DFT results

According to PET-OMAD-S (machine-learned potential), the (100) surface of CsCdAs (space group P4/nmm) (9.2 Å film) has a surface energy of 0.38 J/m2.
At the optB88-vdW level, the (110) surface of Ti-Pt-Cu compound TiPt₂Cu (space group P4/mmm) (9.1 Å film) (remark: doubtful: it includes the strain energy of another functional's geometry) shows a surface energy of 1.57 J/m2.
At the PET-OMat-S (machine-learned potential) level, the (001) surface of Hf-Pd-Au compound HfPd₄Au₄ (space group I4/mmm) (5.8 Å film) shows a surface energy of 1.44 J/m2.
At the r2SCAN meta-GGA level, the (001) surface of BaTiS4 (space group C2/c) (11.1 Å film) shows a surface energy of 0.29 J/m2.